Computed values

With HSE06, we obtain for substitutional N at the O site in low-density amorphous InGaZnO4 (ρ = 5.24 g/cm³) (O site, d(Ga–O) = 1.82, 1.89 Å and d(Zn–O) = 2.03 Å in the defect-free cell) (remark: a learned potential made the glass; not checked against measurements, and a related check on crystals missed; a single hole may be bound too weakly; one site in one model) a donor level (0/+) below Ec of 1.49 eV, an acceptor level (-/0) below Ec of 0.83 eV, a donor level (0/+) above Ev of 0.87 eV and an acceptor level (-/0) above Ev of 1.53 eV.